Calculated properties

Sc3Ge2N3O4 in #119, on the lattice of Sc3Si2N3O4 | r2SCAN | effective mass of electrons: 0.77 m_e
MoWSe4 in #187, +2% biaxial strain in the (0001) plane, other dimensions held | GFN1-xTB (tight binding) | effective mass of electrons: 0.94 m_e
Zn8S5Se3 in #156, +1% biaxial strain in the (0001) plane | r2SCAN | effective mass of electrons: 0.17 m_e
AlCuAsBr in #24 | PBE | effective mass of electrons: 0.17 m_e
Tl3I2Br in #187 | PBE | effective mass of electrons: 0.27 m_e
SnZrBa2O6 in #123 | rSCAN | effective mass of electrons: 0.33 m_e
elpasolite InKRb2F6, +3.6% biaxial strain in the (001) plane, other dimensions held | PBEsol | effective mass of electrons: 0.56 m_e
CrI2 in P21, +1.5% biaxial strain in the (010) plane | SCAN | effective mass of electrons: 1.31 m_e
AlBN2 in #8 | rev-vdW-DF2 | effective mass of electrons: 1.52 m_e
Sn2MgCd3O8 in #6 | PBE | effective mass of electrons: 0.18 m_e
SnCdO3 in #12, +2.4% uniaxial strain along [010] | PBE | effective mass of electrons: 0.19 m_e
SnGeSi14 in #111 | r2SCAN | effective mass of electrons: 0.27 m_e